At the transition-state theory on rev-vdW-DF2//r2SCAN+rVV10 level, the reaction (O)2Ta(NMe2)3* + H2O → (O)2Ta(NMe2)2(OH)* + HNMe2 (co-reactant's ligand exchange; following O-H* + Ta(NMe2)5 → O-Ta(NMe2)4* + HNMe2 and then O-H* + O-Ta(NMe2)4* → (O)2Ta(NMe2)3* + HNMe2; the grafted Ta is bonded to two O of the surface) on amorphous SiO<sub>2</sub> with a surface OH density of 4.1 nm⁻² (1.45 nm² cell) (remark: r2SCAN+rVV10 missed its lab check on barriers; a higher saddle may lie on the way; one patch of a glass that a learned potential made) shows a log10 of the barrier-crossing rate in s⁻¹ per vacant site from the gas phase at 100 °C and 1 Torr of 4.6, a log10 of the barrier-crossing rate in s⁻¹ per vacant site from the gas phase at 200 °C and 1 Torr of 4.0, a log10 of the barrier-crossing rate in s⁻¹ per vacant site from the gas phase at 300 °C and 1 Torr of 3.6, a log10 of the barrier-crossing rate in s⁻¹ per vacant site from the gas phase at 400 °C and 1 Torr of 3.3, a decadic logarithm of the unimolecular rate constant (s⁻¹) for reaction of the adsorbed complex at 100 °C of 5.8 and a decadic logarithm of the unimolecular rate constant (s⁻¹) for reaction of the adsorbed complex at 200 °C of 7.2. At the transition-state theory on HSE06-D3(BJ)//r2SCAN+rVV10 with a ωB97M-V cluster correction level, the reaction O-H* + InMe3 → O-InMe2* + CH4 (first ligand exchange) on Si(111), with one OH on each top Si atom (1.15 nm² cell) (remark: r2SCAN+rVV10 missed its lab check on barriers) shows a log10 of the barrier-crossing rate in s⁻¹ per vacant site from the gas phase at 100 °C and 1 Torr of 0.3, a log10 of the barrier-crossing rate in s⁻¹ per vacant site from the gas phase at 200 °C and 1 Torr of 0.0, a log10 of the barrier-crossing rate in s⁻¹ per vacant site from the gas phase at 300 °C and 1 Torr of -0.2, a log10 of the barrier-crossing rate in s⁻¹ per vacant site from the gas phase at 400 °C and 1 Torr of -0.2, a decadic logarithm of the unimolecular rate constant (s⁻¹) for reaction of the adsorbed complex at 100 °C of 3.2 and a decadic logarithm of the unimolecular rate constant (s⁻¹) for reaction of the adsorbed complex at 200 °C of 5.2.